| Crystal | Symmetry | Case | Theory | Result | measured |
|---|---|---|---|---|---|
| triclinic LaMgN₄NbZn | P1 | - | an independent-particle absorption spectrum (r²SCAN, shifted to HSE06's gap) | calculated absorption onset relative to the band gap 0.54 eV; birefringence Δn at 589 nm 0.035; n at 589 nm 2.64 | - |
| trigonal In₄Li₂SSe₄ | P3̄m1 | - | an independent-particle absorption spectrum (r²SCAN, shifted to HSE06's gap) | calculated absorption onset relative to the band gap 0.34 eV; birefringence Δn at 589 nm 0.214; n at 589 nm 2.88 | - |
| IrAlSi6 | R-3 | gap: HSE06, wavelength: 633, thickness: 500 | an independent-particle absorption spectrum (r²SCAN, shifted to HSE06's gap) | calculated absorption onset relative to the band gap 0.64 eV; n at 633 nm 5.91; birefringence Δn at 633 nm 0.518 | - |
| La3AlCrS7 | P63 | - | an independent-particle absorption spectrum (r²SCAN, shifted to HSE06's gap) | calculated absorption onset relative to the band gap 0.02 eV; birefringence Δn at 589 nm 1.679; n at 589 nm 2.18 | - |
| MnPtO4 | P2/c | gap: own, wavelength: 589, thickness: 500 | r²SCAN+U | calculated absorption onset relative to the band gap 0.42 eV; calculated Kane parameter Ep for the transition across the lowest direct bandgap 0.01 eV; n at 589 nm 3.59; birefringence Δn at 589 nm 0.214 | - |
| rhombohedral MoO₆TiZn | R3 | gap: own, wavelength: 532, thickness: 500 | r²SCAN | calculated absorption onset relative to the band gap 0.04 eV; calculated Kane parameter Ep for the transition across the lowest direct bandgap 0.15 eV; n at 532 nm 2.39; birefringence Δn at 532 nm 0.324 | - |
| zinc-blende AsB | - | gap: HSE06, wavelength: 589, thickness: 500 | an independent-particle absorption spectrum (r²SCAN, shifted to HSE06's gap) | calculated absorption onset relative to the band gap 2.28 eV; n at 589 nm 3.06; birefringence Δn at 589 nm 0.000 | refractive index 3.29 (zincblende, 298 K) |
| rhombohedral LuNaO₂ | R3̄m | gap: HSE06, wavelength: 589, thickness: 500 | an independent-particle absorption spectrum (r²SCAN, shifted to HSE06's gap) | calculated absorption onset relative to the band gap 0.03 eV; n at 589 nm 1.86; birefringence Δn at 589 nm 0.095 | - |
| monoclinic Cu₂HgSe₂SiTe₂ | C2 | - | an independent-particle absorption spectrum (r²SCAN+rVV10, shifted to HSE06's gap) | calculated absorption onset relative to the band gap 0.08 eV; birefringence Δn at 589 nm 0.128; n at 589 nm 3.68 | - |
| tetragonal LaO₅Tc | I4₁/amd | - | an independent-particle absorption spectrum (r²SCAN, shifted to HSE06's gap) | calculated absorption onset relative to the band gap 0.11 eV; birefringence Δn at 589 nm 0.159; n at 589 nm 2.20 | - |
| rhombohedral GeS₄Sn₃ | R3 | gap: HSE06, wavelength: 1000, thickness: 500 | an independent-particle absorption spectrum (r²SCAN, shifted to HSE06's gap) | calculated absorption onset relative to the band gap 0.12 eV; n at 1000 nm 3.38; birefringence Δn at 1000 nm 0.038 | - |
| triclinic O₅Rb₃Re | P1̄ | gap: HSE06, wavelength: 589, thickness: 500 | an independent-particle absorption spectrum (r²SCAN, shifted to HSE06's gap) | calculated absorption onset relative to the band gap 0.01 eV; n at 589 nm 1.79; birefringence Δn at 589 nm 0.094 | - |
| monoclinic AgCuF₅ | C2/c | gap: HSE06, wavelength: 193, thickness: 500 | an independent-particle absorption spectrum (r²SCAN, shifted to HSE06's gap) | calculated absorption onset relative to the band gap 0.10 eV; n at 193 nm 1.12; birefringence Δn at 193 nm 0.474 | - |
| tetragonal Ga₈Sn₃Te₁₇ | P4 | - | an independent-particle absorption spectrum (r²SCAN+rVV10, shifted to HSE06's gap) | calculated absorption onset relative to the band gap 0.11 eV | - |
| NaB3Se5 | Pna21 | gap: HSE06, wavelength: 589, thickness: 500 | an independent-particle absorption spectrum (r²SCAN, shifted to HSE06's gap) | calculated absorption onset relative to the band gap 0.10 eV; n at 589 nm 2.40; birefringence Δn at 589 nm 0.249 | - |
| tetragonal AlO₄Sb | I4₁md | - | an independent-particle absorption spectrum (r²SCAN, shifted to G0W0's gap) | calculated absorption onset relative to the band gap 0.73 eV; birefringence Δn at 589 nm 0.081; n at 589 nm 1.83 | - |